Simulation summary

Zn3Al5Re4O11N5 [R3m] was studied in r²SCAN, where its ρ equals 7.72 g/cm3, its ΔE vs. competing phases equals 64 meV atom⁻¹ and its E_coh equals 5.72 eV atom⁻¹. Rb2SrXeO6 [#225] was studied in r²SCAN, where its ρ equals 5.04 g/cm3, its ΔE vs. competing phases equals 203 meV atom⁻¹ and its E_coh equals 3.03 eV atom⁻¹. Within r²SCAN, Na2BaAl4Si4 [I4/mmm] is found to have a ρ of 2.80 g/cm3, a ΔE vs. competing phases of 6 meV atom⁻¹, an E_coh of 3.63 eV atom⁻¹ and a DOS at EF of 0.17 per eV per atom. Within r²SCAN+rVV10, LiWIn26P26 [#216] is found to have a ρ of 4.78 g/cm3, a ΔE vs. competing phases of 166 meV atom⁻¹ and an E_coh of 3.36 eV atom⁻¹. Hf3TiGe7TcF32 [#8] was studied in optB88-vdW, where its ρ equals 4.44 g/cm3 and its ΔE vs. competing phases equals 83 meV atom⁻¹. Mg3In4 [#148] was studied in r²SCAN+rVV10, where its ρ equals 5.45 g/cm3, its ΔE vs. competing phases equals 55 meV atom⁻¹, its E_coh equals 2.36 eV atom⁻¹ and its DOS at EF equals 0.39 per eV per atom. LiMgFeCr2NbO8 [#12] was studied in r²SCAN, where its ρ equals 4.52 g/cm3, its ΔE vs. competing phases equals 77 meV atom⁻¹ and its E_coh equals 5.59 eV atom⁻¹. Within r²SCAN, monoclinic lithium metavanadate is found to have a ρ of 3.03 g/cm3, a ΔE vs. competing phases of -4 meV atom⁻¹ and an E_coh of 5.48 eV atom⁻¹. In experiments on LiVO3 (C2/c), the density is 3.005 g/cm³ (single crystal, Archimedes). La3Cu4Si4 [#71] was studied in r²SCAN, where its ρ equals 6.10 g/cm3, its ΔE vs. competing phases equals 50 meV atom⁻¹, its E_coh equals 4.79 eV atom⁻¹ and its DOS at EF equals 0.39 per eV per atom. Within r²SCAN, La2Si3 [Imm2] is found to have a ρ of 4.76 g/cm3, a ΔE vs. competing phases of 63 meV atom⁻¹, an E_coh of 5.08 eV atom⁻¹ and a DOS at EF of 0.32 per eV per atom. PbHf3Si4O16 [#115] was studied in r²SCAN+rVV10, where its ρ equals 7.06 g/cm3, its ΔE vs. competing phases equals 26 meV atom⁻¹ and its E_coh equals 6.78 eV atom⁻¹. VIr4Zn3 [Pmmn] was studied in r²SCAN, where its ρ equals 15.56 g/cm3, its ΔE vs. competing phases equals 50 meV atom⁻¹, its E_coh equals 5.07 eV atom⁻¹ and its DOS at EF equals 0.32 per eV per atom.